First-principles data

Task: estimate the PBEsol+SOC result for As3Fe2Ti4 [Amm2].
Answer: mean density of states in a window of roughly ±0.4 eV centred on E_F 0.829 states/eV per atom, largest on-site spin moment 1.447 μB and magnitude of the largest atomic orbital magnetic moment 0.047 μB

Task: estimate the HSEsol result for Ca3LaNi8 [R3m].
Answer: mean density of states in a window of roughly ±0.4 eV centred on E_F 0.478 states/eV per atom